Calculated properties

the second transition state in the aqueous cleavage of the Si-N bond of Si(OSiH3)2(NH2)-NHSiH3 (a cluster model of silicon oxynitride) by HF with HCl (3 further explicit waters, etchant at 1 mol/L, its parts already together, associative path; at this point: H transfer) was studied in B3LYP-D4/C-PCM, where its Si(central)–N(leaving) bond length equals 1.786 Å and its unsigned wavenumber of the imaginary mode equals 874 cm⁻¹.
gaseous BMe3 (name: trimethylborane) was studied in binary-encounter-Bethe (BEB) theory on G0W0 levels//ωB97X-D3(BJ) (remark: not checked against measurements), where its total ionisation cross section σ<sub>ion</sub> for 12 eV electrons equals 0.160 Å², its total ionisation cross section σ<sub>ion</sub> for 15 eV electrons equals 1.15 Å², its total ionisation cross section σ<sub>ion</sub> for 20 eV electrons equals 4.06 Å², its total ionisation cross section σ<sub>ion</sub> for 30 eV electrons equals 8.11 Å², its total ionisation cross section σ<sub>ion</sub> for 50 eV electrons equals 11.2 Å² and its total ionisation cross section σ<sub>ion</sub> for 70 eV electrons equals 11.8 Å².
BH<sub>2</sub>N(C(CH<sub>3</sub>)(NCH<sub>3</sub>))(CH<sub>3</sub>)* → BHN(C(CH<sub>3</sub>)(NCH<sub>3</sub>))(CH<sub>3</sub>)* + H* on the Rh(111) surface was studied in harmonic transition-state theory on optB88-vdW//rev-vdW-DF2 (remark: the same calculation in rev-vdW-DF2 missed its lab check on barriers; a lower, chelated state may have been missed), where its log10(k<sub>1</sub>/s⁻¹), forward step, T = 200 °C equals 13.0, its log10(k<sub>1</sub>/s⁻¹), forward step, T = 300 °C equals 13.1 and its log10(k<sub>1</sub>/s⁻¹), forward step, T = 400 °C equals 13.1.
The band of the rock of CH3 bonded to Si (mixed with the antisymmetric Si-C stretch of CH3 bonded to Si; the 2nd highest in wavenumber of 3 such; 2 modes per cell) at the reacting site after the step N-H* + SiMe3(NMe2) → N-SiMe3* + HNMe2 on (NH<sub>2</sub> + H)/Si(100)-(2×1) with one pair on every dimer and all pairs oriented alike along the row (lateral cell size 1.2 nm²) was studied in GGA-PBEsol (remark: the product may have lower forms), where its intensity-weighted centroid of the harmonic frequencies equals 733 cm⁻¹.
Within r²SCAN, an O atom (bonded to 3 In and 1 Zn; 2.52 Å from the defect) at an O vacancy (charge +2; the missing O was bonded to 2 In and 1 Zn; nearest metals In at 2.1 Å, Zn at 2.4 Å, In at 3.0 Å, Zn at 3.0 Å and In at 3.2 Å) in amorphous In-Zn oxide (In:Zn = 2:1) (remark: not checked against measurements; a learned potential made the glass; includes a lasting rearrangement of the glass; without the cell's charged background, about 0.2 eV higher per unit of positive charge; with the core hole its sign may differ) is found to have an O 1s XPS binding energy shift (initial-state approximation) referenced to the mean of all O sites in the defect-free film of 0.52 eV and a change in the atom's initial-state O 1s binding energy on introducing the defect of 0.61 eV.
Within harmonic transition-state theory on optB88-vdW//rev-vdW-DF2, the decomposition of surface-bound (CH3)2NNH2 to surface-bound CH3N(CH2)NH2 and H on Ru(0001) with 5.9 coadsorbed CH3 per nm² (1.02 nm² cell) (remark: the same calculation in rev-vdW-DF2 missed its lab check on clean surfaces' barriers; may be too fast, as any rise to the separated fragments isn't counted) is found to have a log10(k<sub>1</sub>/s⁻¹), forward step, T = 200 °C of 6.7, a log10(k<sub>1</sub>/s⁻¹), forward step, T = 300 °C of 7.5 and a log10(k<sub>1</sub>/s⁻¹), forward step, T = 400 °C of 8.2.
the gas-phase protolysis SiH2I2 + CH3SH → SiH2ISCH3 + HI was studied in ωB97X-D3(BJ), where its r(Si–I) of the reacting bond in the first reactant equals 2.41 Å, its MBO of the reacting Si–I bond in reactant 1 equals 1.18, its first reactant's Hirshfeld charge on silicon equals 0.24 e, its internuclear distance of the reacting H–S bond in the second reactant equals 1.34 Å and its Mayer bond index for the H-S bond that reacts in the second reactant equals 0.98.
Within BEEF-vdW on rev-vdW-DF2 geometries, an ordered monolayer of the phosphonic acid C11H26NO3P (R-PO(OH)2 → RPO3H* + H*, R = 11-aminoundecyl, H* on a surface anion) on clean (001) surface of monoclinic WO<sub>3</sub> (1.84 molecules/nm², 1 per cell) (remark: this kind of calculation missed its lab check; such changes were mostly too negative; protons moved, so the layer isn't quite the equation's product) is found to have a ΔΦ (vacuum level shift, no band bending) of -1.12 eV.
Within ωB97M-V/C-PCM//B3LYP-D4, acid-promoted Si-O bond cleavage of Si(CF<sub>3</sub>)(OH)<sub>2</sub>-OSiH<sub>3</sub> by H<sub>3</sub>O⁺ in aqueous solution, a cluster model for low-k dielectrics and silane monolayers (microsolvated by 3 extra waters, 1 mol/L etchant, associative route) (remark: this method missed its lab check; probably too high, as the hydronium must stay beside the bond) is found to have a G(reactant complex) − G(separated reactants) at 25 °C of 44.9 kJ/mol, an activation free energy from the separated reactants to the first transition state (Si–O bond formation) at 25 °C of 67.6 kJ/mol, a relative free energy ΔG of the adduct IM1 at 25 °C (separated reactants taken as zero) of 67.4 kJ/mol, a ΔG of TS2 vs. separated reactants (H transfer, 25 °C) of 89.6 kJ/mol, a G<sub>rel</sub> of intermediate 2 (adduct, 25 °C, reference: reactants at infinite separation) of 73.3 kJ/mol and a ΔG‡ for Si-O cleavage with H transfer via TS3 measured from the separated reactants at 25 °C of 84.0 kJ/mol.
Within GGA-PBEsol, the band of the bend of NH bonded to two Si (mixed with the antisymmetric Si-N stretch of NH bonded to two Si; the higher in wavenumber of 2 such; one mode per cell) at the reacting site before the step N-HfCl(NH2)2* + NH3 → N-Hf(NH2)3* + HCl (earlier: HfCl4 binds at N-H and loses Cl as HCl, then NH3 replaces the grafted group's Cl with NH2, releasing HCl (twice)) on β-Si<sub>3</sub>N<sub>4</sub>(0001) (NH<sub>2</sub>: 6.0 nm⁻², NH: 6.0 nm⁻²) (lateral cell size 1.5 nm²) (remark: such values missed their lab check in r2SCAN+rVV10) is found to have a vibrational frequency in the harmonic approximation of 1117 cm⁻¹.
Cr on Ge's site in Ge4SeS3 in P-1 (an ordered alloy, on the 2i site with 2 S + 1 Se neighbours at a mean 2.48 Å) was studied in r2SCAN+rVV10, where its number of unpaired electrons in the +1 charge state equals 3, its number of unpaired electrons in the 0 charge state equals 4, its number of unpaired electrons in the -1 charge state equals 5, its local magnetic moment on the Cr atom in charge state +1, within its PAW sphere equals 2.92 Bohr magnetons, its local magnetic moment on the Cr atom in charge state 0, within its PAW sphere equals 3.33 Bohr magnetons and its local magnetic moment on the Cr atom in charge state -1, within its PAW sphere equals 3.58 Bohr magnetons.
the elementary step cyclo[CH(SiI<sub>2</sub>)CHCHCHCH]_ads → cyclo[CH(SiI)CHCHCHCH]_ads + I_ads at the Si-terminated Mo<sub>5</sub>Si<sub>3</sub>(110) surface was studied in RPBE//rev-vdW-DF2 (remark: only an estimate, as no saddle converged), where its forward activation barrier from the adsorbed reactant equals 0.12 eV.
A Tc-for-Zr substitution (TcZr) in monoclinic zirconia in P2<sub>1</sub>/c (charge +1, spin 1, about C1 symmetry, nucleus: O with 1 Tc at 2.00 Å and 2 Zr at 2.10 to 2.11 Å, 2.0 Å from the atom with the most spin) was studied in DD-PBE0 on HSE06 geometries, where its ¹⁷O Fermi contact term equals -2.47 MHz, its anisotropic ¹⁷O hyperfine coupling constant b (A∥ = a + 2b) equals -2.86 MHz, its ¹⁷O NQCC equals -4.07 MHz and its N↑ − N↓ in the atom's Voronoi cell equals 0.036 electrons.
An In atom (bonded to 5 O; 2.05 Å from the defect) at an O vacancy (charge 0; the missing O was bonded to 2 In and 1 Ga; nearest metals Ga at 1.4 Å, In at 2.0 Å, In at 2.0 Å, Ga at 3.1 Å and Zn at 3.1 Å) in low-density amorphous InGaZnO<sub>4</sub> (4.75 g/cm³) was studied in HSE06 on r2SCAN geometries (remark: such values missed their lab check, which had only other elements; a learned potential made the glass), where its ¹¹⁵In quadrupole coupling C_Q (eQV_zz/h) equals 217 MHz.
Within HSE06 ΔSCF on r2SCAN+rVV10 geometries, a C atom (bonded to 3 H and C; one of 2 alike) of intact adsorbed acetone on bare TiO<sub>2</sub> anatase (101) surface (0.86 nm⁻² coverage) is found to have a BE(C 1s) relative to E<sub>vac</sub> of the surface prior to adsorption (single-line experimental calibration) of 291.18 eV.
Within r2SCAN+rVV10, the etch step (*C)3Si• + Br2(g) → (*C)3SiBr + Br(g) (the dangling bond taking Br from Br2) on (0001)-oriented 4H-SiC in which every outermost silicon atom carries one hydrogen atom (periodic slab with a lateral area of 0.98 nm²) (remark: this method missed its lab check on barriers; no saddle was found; on the hexagonally stacked one of this polytype's two terraces; semilocal DFT tends to lower or remove radicals' barriers) is found to have an energy barrier measured from the path's initial state of 0.00 eV and an effective activation energy E<sub>a</sub>,eff (largest rise from any state to any subsequent state, desorption included) of 0.35 eV.
Al migration by the vacancy mechanism in zinc-blende ZnS in F-43m (path: the lowest for long-range travel, on Zn's site, paired with a vacancy of Zn, charge -1) was studied in r²SCAN (remark: it may have changed its form; not checked against measurements), where its migration energy at +2% biaxial strain in the (001) plane for the most favorable orientation equals 1.424 eV.
Within harmonic transition-state theory on rev-vdW-DF2, the reaction MoO2(acac)2* + H* → MoO2(acac)* + Hacac* on Mo(321) precovered with 7.8 H per nm² (1.67 nm² cell, Hacac: acetylacetone (enol), acac: acetylacetonate) (remark: this method missed its lab check on clean surfaces' barriers; the barrier may be far too high, as the path may not begin at the reactant's lowest pose; DFT didn't follow the whole path; may be too fast, as any rise to the separated fragments isn't counted) is found to have a log10 of the forward rate coefficient in s⁻¹ per surface site at 200 °C, for unit coverages of the reactants of -5.4, a log10 of the forward rate coefficient in s⁻¹ per surface site at 300 °C, for unit coverages of the reactants of -2.1 and a log10 of the forward rate coefficient in s⁻¹ per surface site at 400 °C, for unit coverages of the reactants of 0.2.
Within r2SCAN with half a core hole, an O atom (neighbours Ga at 1.82 Å (which has 4 O), In at 2.13 Å (6 O), In at 2.19 Å (6 O); 3.36 Å from the defect) at an O vacancy (charge +2; the missing O was bonded to 1 In and 2 Ga; nearest metals In at 2.3 Å, Ga at 2.3 Å, Ga at 2.4 Å, In at 2.9 Å and In at 3.4 Å) in amorphous InGaZnO_x (In/Ga/Zn molar ratio 3/2/1) (broadening width 1 eV, energies corrected to reproduce the experimental peak in ZnO) (remark: such values missed their lab check; a learned potential made the glass; includes a lasting rearrangement of the glass) is found to have an oxygen K-edge absorption peak energy (5th of 5 peaks) of 544.0 eV.
an interface-near V_Ge in pseudomorphically strained Ge on Si(001) (8.0 Å into the Ge from interface 1, at a site bonded to 4 Ge) was studied in TASK (remark: one site in one model; the same calculation in HSE06 missed its lab check), where its effective U for charge state -1 equals 0.26 eV.
Within r2SCAN+rVV10, zinc blende GaN with Cr on 25% of the cation sites (stress-free, one quasi-random Ga36Cr12N48 cell) (remark: not checked against measurements; a structure has almost no gap, so the k-mesh may be too coarse) is found to have a ΔE vs. wurtzite (B4) of -5.9 meV per formula unit.
Within ωB97M-V//ωB97X-D3(BJ), gaseous WO2(NEt2)2 (name: bis(diethylamido)dioxotungsten) is found to have a W 5d weight in the excess-electron MO of the relaxed anion of 62 %, an O 2p weight in the excess-electron MO of the relaxed anion of 11 %, a N 2p weight in the excess-electron MO of the relaxed anion of 11 %, a W 6s weight in the excess-electron MO of the relaxed anion of 6 % and an RMS radius of the excess-electron orbital in the relaxed anion of 1.7 Å.
Within PBE0-D3(BJ)//ωB97X-D3(BJ), the gas-phase dissociative ionization e⁻ + Hf(OMe)4(OMe2) → Hf(OMe)3(OMe2)⁺ + OCH3 + 2 e⁻ (remark: not checked against measurements) is found to have a thermochemical onset at 0 K of 8.97 eV.
An Ag-for-Hf substitution (AgHf) in ordered Hf<sub>0.5</sub>Zr<sub>0.5</sub>O<sub>2</sub> in Cmmm was studied in r²SCAN (remark: this charge state isn't settled), where its silver Bader net charge at a total defect charge of -1 equals 1.30 e.